Simulation summary

amorphous SiO2 on amorphous InGaZnO4, added S atom (bonded to 3 In at 2.47 to 2.58 Å and 1 Zn at 2.56 Å; 1.5 Å into the amorphous InGaZnO4 from the interface) at an O vacancy with added S (charge 0; 1.5 Å into the amorphous InGaZnO4 from the interface) in a stack / HSE06 (remark: one small model of the interface) / q_IAO(S) in the ground state: -0.45 e